First-principles data

HfTiTa2O8 [I4/mmm] by MACE-MPA-0 (machine-learned potential) (remark: doubtful: the cell and its end members may not have kept one structure) → energy relative to the composition-weighted average of HfTaO4 and TiTaO4 in their P4/mmm forms -10.99 meV/atom